Calculated properties

Task: estimate the HSE06 result for C on N's site next to C on N's site in BN [F-43m] (charge -1, spin 1/2, about C2v symmetry).
Answer: spin population summed over all B atoms 0.28 electrons, spin population summed over all C atoms 0.50 electrons and spin population summed over all N atoms 0.22 electrons